Simulation summary

According to r2SCAN meta-GGA, ZnAl$_4$ in R$\bar{3}$m, No. 166 has a modulus of elasticity in shear of 37 GPa and an elastic modulus (E) of 97 GPa.

At the r2SCAN meta-GGA level, Y3PtO in Cmcm shows a modulus of elasticity in shear of 39 GPa and an elastic modulus (E) of 104 GPa.

According to r2SCAN+rVV10, Cs$_2$PaF$_6$ in P$\bar{3}$m1, No. 164 has a modulus of elasticity in shear of 13 GPa and an elastic modulus (E) of 33 GPa.

At the r2SCAN meta-GGA level, Fe$_2$PdAl$_2$B$_2$ in Cmmm, No. 65 shows a modulus of elasticity in shear of 110 GPa and an elastic modulus (E) of 279 GPa.

According to GGA-PBEsol, Zr6PdZn in Pm-3 has a modulus of elasticity in shear of 33 GPa and an elastic modulus (E) of 90 GPa.

According to r2SCAN meta-GGA, Ta in R$\bar{3}$m, No. 166 has a modulus of elasticity in shear of 40 GPa and an elastic modulus (E) of 113 GPa. Experimentally, Ta (Im-3m) has a Young's modulus of 190 GPa. Experimentally, Ta (bcc, Im-3m) has a shear modulus of 69.2 GPa (polycrystal, 298 K).

According to r2SCAN meta-GGA, Ca$_2$Mg$_2$As$_2$O in I4/mmm, No. 139 has a modulus of elasticity in shear of 55 GPa and an elastic modulus (E) of 130 GPa.

According to r2SCAN meta-GGA, ZnIn$_2$SnAs$_4$ in I$\bar{4}$2m, No. 121 has a modulus of elasticity in shear of 32 GPa and an elastic modulus (E) of 81 GPa.